Computed values

1. Te-doped tetragonal ZrO2 (P42/nmc) with 12.5% of the cation sites substituted, σ = 0, single SQS configuration, Zr28Te4O64: r2SCAN+rVV10 effective coordination number of Te 4.1, mean bond length of Te 2.031 Å, effective coordination number of Zr 6.4, mean bond length of Zr 2.147 Å, effective coordination number of O 3.1, mean bond length of O 2.136 Å
2. Te-doped orthorhombic Pbcn Hf0.5Zr0.5O2 with 6.25% of cation sites doped, σ = 0, single SQS configuration, Hf15Zr15Te2O64: r2SCAN+rVV10 effective coordination number of Te 5.6, mean bond length of Te 2.129 Å, effective coordination number of Hf 5.9, mean bond length of Hf 2.084 Å, effective coordination number of Zr 5.8, mean bond length of Zr 2.096 Å